Calculations on the O interstitial at SiO2/4H-SiC interfaces on the two polar faces (4.9 Å into the 4H-SiC from interface 2 (4H-SiC C face (000-1) against SiO2), q=+2 bonding 1 C + 2 Si, q=-2 bonding 3 Si) with HSE06 hybrid DFT (remark: one site in one model; this method missed its lab check) yield a (+1/0) charge transition level above the VBM of 4H-SiC of 0.15 eV, a +1/0 transition level below the CBM of 4H-SiC of 2.99 eV, an ε(+1/0) − E_VBM, a-SiO2 of 2.57 eV, a conduction band minimum of amorphous SiO2 minus the (+1/0) charge transition level of 4.90 eV, a (0/-2) charge transition level above the VBM of 4H-SiC of 2.80 eV and a 0/-2 transition level below the CBM of 4H-SiC of 0.33 eV.
With r2SCAN+rVV10//rev-vdW-DF2, we obtain for the reaction SiF4* → SiF3* + F* on Si-terminated PtSi(011) (axes b < a < c) precovered with 10.1 Si per nm² (1.58 nm² cell) (remark: not checked against measurements) a reaction energy at infinite separation of the adsorbed species of -0.71 eV.
Calculations on Al on the Zn site next to a Zn vacancy in zinc telluride (charge state -1, Cs symmetry) with RPBE at r2SCAN's lattice yield a mean Al–Te distance over 4 neighbors of the defect Al atom in a 64-site cell with one k-point of 2.646 angstrom.
Calculations on an In atom (bonded to 6 O at 2.14 to 2.30 Å) in amorphous In-Ga oxide (In:Ga = 3:1) (defect-free, quenched sample 5) with r2SCAN meta-GGA (remark: such values missed their lab check, which had only other elements; a learned potential made the glass; the sign means little, as η is near 1) yield a C_Q(¹¹⁵In) of 179 MHz and a quadrupolar asymmetry parameter η_Q of 0.97.
Calculations on the removal of one surface atom as Nb(g) on N-covered Nb(110) at a coverage of 3.3 N atoms/nm², starting from the clean surface (lateral cell area of 0.92 nm²) with r2SCAN+rVV10 (remark: not checked against measurements; an upper bound) yield a removal energy of the most easily removed site found, with surface species providing any ligands of 8.15 eV.
Calculations on an In atom (bonded to 5 O at 2.10 to 2.19 Å) in amorphous indium zinc oxide with an atomic In:Zn ratio of 2:1 (pristine, quenched model 3) with r2SCAN meta-GGA (remark: such values missed their lab check, which had only other elements; a learned potential made the glass) yield a C_Q(¹¹⁵In) of -200 MHz and a quadrupolar asymmetry parameter η_Q of 0.51.
With DFT (PBEsol), we obtain for a cluster of 5 Sb atoms on a MoSe2 monolayer (best structure from the search, no reaction with the substrate) (remark: the same calculation in r2SCAN+rVV10 missed its lab check) an energy gain per atom on clustering of isolated adatoms (positive if clustering is favourable) of 2.23 eV, an energy to remove one atom from the cluster as an isolated adatom of 1.67 eV, an energy released per atom on forming the adsorbed cluster from free gas-phase atoms (positive if exothermic) of 2.56 eV and a ΔE of fission into supported clusters of size 3 and 2 of 2.47 eV.
Calculations on antisite C on the Si sublattice next to a Si vacancy in 4H-carborundum (hk configuration on Si sites, total magnetic moment 2 μ_B for q = -2 and 1 μ_B for q = -3) with r2SCAN meta-GGA (remark: the spin is unsure; such energies were too low in their lab check) yield a vertical photoionisation energy for electron release from charge state -3 of 0.45 eV and a vertical emission energy for radiative hole capture at charge state -3 of 2.16 eV.